Within DFT (r2SCAN), orthorhombic CaLa$_{3}$S$_{4}$ (space group Cmmm) is found to have an interband ε2 (0.5 eV) of 55, an interband ε2 (0.75 eV) of 12, an interband ε2 (1 eV) of 3.8, an interband ε2 (1.25 eV) of 2.1, an interband ε2 (1.5 eV) of 1.5 and an interband ε2 (2 eV) of 1.8.
monoclinic Sc$_{3}$PtGe$_{3}$ (space group C2/m) was studied in DFT (r2SCAN), where its interband ε2 (0.5 eV) equals 60, its interband ε2 (0.75 eV) equals 46, its interband ε2 (1 eV) equals 30, its interband ε2 (1.25 eV) equals 15, its interband ε2 (1.5 eV) equals 16 and its interband ε2 (2 eV) equals 14.
tetragonal V$_{12}$MoRu$_{3}$ (space group P4/mmm) was studied in DFT (r2SCAN), where its interband ε2 (3 eV) equals 28 and its interband ε2 (5 eV) equals 12.
Within DFT (r2SCAN), orthorhombic Y$_{2}$Zn$_{3}$Ga (space group Pmm2) is found to have an interband ε2 (3 eV) of 7.4 and an interband ε2 (5 eV) of 9.3.